Simulation summary

- α-molybdenum(IV) telluride, nitrogen interstitial defect: r²SCAN+rVV10 with HSE06 band edges (remark: not converged with the cell's size; a lower state may be missing) acceptor ionization energy (0/-) 0.97 eV, (0/-) charge transition level below the CBM 0.22 eV
- diamond (carbon), defect pair of oxygen at a substitutional site and a monovacancy, spin-polarized, total moment 1 μB at charge state +1 and 2 μB at charge state 0: r²SCAN (remark: may be a broken-symmetry spin state; this method missed its lab check) (+/0) charge transition level above the VBM 1.29 eV, donor ionization energy (+/0) 3.07 eV